[r2SCAN meta-GGA] Ga vacancy with added 3 H near the interface of SiO2 on the polar faces of GaN, at a depth of 3.3 Å in GaN, measured from interface 1 between its Ga face (0001) and SiO2 (remark: one site in one model; not checked against measurements): energy of reaction for passivation, with the atomic chemical potential fixed by H2 molecules and EF at the centre of the GaN band gap (negative if energy is released) = -6.23 eV